First-principles data

Compound, Case, Functional, Remark, Electric quadrupole coupling constant C_Q of the O-17 nucleus [MHz], Asymmetry ηQ of the quadrupole coupling tensor
a-InGaZnO4 at a low density of 5.24 g/cm³, "O atom (bonded to 4 In at 2.12 to 2.49 Å), melt-quench model no. 4, without defects", r2SCAN, such values missed their lab check; a learned potential made the glass, 3.19, 0.87